Calculated properties

* adsorbed CF₄ on clean AlN(101̄0), coverage 1.08 per nm², intact: r²SCAN+rVV10 shortest bond from adsorbate F to surface Al 2.20 Å, largest change in C-F bond length on adsorption 0.053 Å